Crystal & Symmetry & Case & Theory & Remark & Direct NMP hole capture cross section, 300 K, charge state +1 [cm²] \\
\hline
monoclinic HfO2 & P2_1/c, monoclinic & H at an interstitial site next to a La-for-Hf substitution (H_i–La_Hf), net spin 2 μB at charge +2 and 1 μB at charge +1 & DD-r2SCAN + one-dimensional multiphonon theory with HSE06 coupling & the same atoms are lower as another defect; the host also self-traps holes; from an extrapolated curve; such values missed their lab check badly, and real capture can be far faster & 6.6e-17 \\